Computed values

[rVV10] TaNi2Te3 in P21/m, atomically thin sheet, number of layers: 1: energy of cleavage = 0.5 J m⁻²
[r2SCAN] Hg3Mg6SeS5Te3 in P31m: directionally averaged hole effective mass (harmonic mean) = 0.252 m₀, enthalpy of mixing ΔH_mix from the P3m1 end members HgMg2Se2Te and HgMg2S2Te = -1.476 meV per atom
[HSE06] CoCr2Se4 in C2/m: electronic DOS in a window of about ±0.2 eV centered on the Fermi energy = 0.205 states/eV per atom, spin polarisation near the Fermi level = 87.76 %, maximum local spin moment = 3.136 μ_B
[HISS] Ir3Rh, (111)-cut slab, ≈9 Å thick, Rh → Zr substitution at the outermost Rh sites: work function Φ = 4.9 eV
[PBEsol] Mg3ZnSe4 in P-43m: calculated widest band gap in the vicinity of the Fermi level = 2.081 eV, calculated occupied-unoccupied gap = 2.081 eV
[HSE06] Pb7S2Te5 in P-1, Ge substituting for Pb (next to 3 S and 3 Te), 1 in 14 (remark: doubtful: the cells may differ in a second way, such as a distortion that only some of them made, so their differences needn't come from the stated change): energy of substitution = 1.0 eV
[r²SCAN+D3(BJ)] Nb4AsP3 in Pm, neutral vacancy on the phosphorus sublattice (V_P) (site 1 of 6), supercell size: 32 atoms: calculated occupied-unoccupied gap = 0.000 eV
[rVV10] ZrPtSe4 in C2/m (remark: without LO-TO splitting): ω_max(Γ) = 246 cm⁻¹
[HSE06] CaPt2B2C in I4/mmm: electronic DOS in a window of about ±0.4 eV centered on the Fermi energy = 0.130 states/eV per atom
[r2SCAN] InGaAl2P4(100) slab in I-42m, film thickness 13.9 Å: electron affinity (EA) = 4.1 eV
[HISS] As2O3, Ge substituting for As (site 2 of 2) in a sheet, 1 in 8 (remark: doubtful): electron affinity (EA) = 4.1 eV
[r2SCAN] Mg2Cd3STe4 in Cm, magnesium-site beryllium (Be_Mg), substituted fraction x = 1/6: unit cell dimension a = 7.695 Å, b-axis length = 22.39 Å, c-axis length = 4.484 Å, mean shortest interatomic distance from the doping site = 2.115 Å, lattice volume change on a per-atom basis = -2.577 %
[PET-MAD-S 1.6 (machine-learned potential)] LuAgSn in P31m, tin-site bismuth (Bi_Sn) (next to 3 Ag and 6 Lu), substituted fraction x = 1/9: energy of substitution = 0.3 eV
[r²SCAN+rVV10] Ti3Pd2(110) slab in P4/mmm, film thickness 6.0 Å: electronic DOS in a window of about ±0.2 eV centered on the Fermi energy = 0.977 states/eV per atom, spin polarisation near the Fermi level = 26.25 %, maximum local spin moment = 1.155 μ_B
[r2SCAN] Ag3O2 in R-3m: unit cell dimension a = 6.508 Å, c-axis length = 6.764 Å, ρ_calc = 7.140 g/cm3, mean nearest-neighbor separation = 2.025 Å, mean nearest-neighbour (NN) distance of silver for a coordination number of 2 = 2.025 Å
[r2SCAN] orthorhombic CaNbO3(001) slab, film thickness 8.2 Å: work function Φ = 2.7 eV
[r2SCAN] Zr3Ti3Ge2Si in P31m: electronic DOS in a window of about ±0.4 eV centered on the Fermi energy = 0.651 states/eV per atom
[MEAM (force field)] PtNi3(10-10) slab in R-3m, film thickness 6.8 Å: γ_surf = 1.8 J m⁻²
[r²SCAN+D3(BJ)-ATM] Mg2SnZnO4 in Pm, tin-site aluminum (Al_Sn), substituted fraction x = 1/4: energy of substitution = -3.8 eV
[r2SCAN] K2AgAuS2 in Amm2: G_VRH = 18.20 GPa, isotropic Young's modulus in the Voigt–Reuss–Hill (VRH) scheme = 45.71 GPa, Poisson's ratio ν_H in the Hill approximation = 0.256, longitudinal wave velocity of the polycrystalline aggregate = 3.375 km/s, transverse wave speed c_T in a polycrystalline solid = 1.934 km/s, Debye temperature derived from elastic moduli = 217.5 K
[SCAN] IrRhGa8Al2 in I422: electronic DOS in a window of about ±0.4 eV centered on the Fermi energy = 0.341 states/eV per atom
[PBEsol] CsTaP2O8 in C2/m, neutral phosphorus interstitial (P_i), supercell size: 48 atoms: net spin magnetic moment per cell = 1 μ_B, maximum local spin moment = 0.194 μ_B
[HSE06] La8CuSn2 in P-1, (010) surface, 19.3 Å film: calculated bandgap energy = 0.0 eV
[AM05] MgCd2Zn3S6(10-10) slab in P31m, film thickness 17.6 Å: electron affinity (EA) = 3.8 eV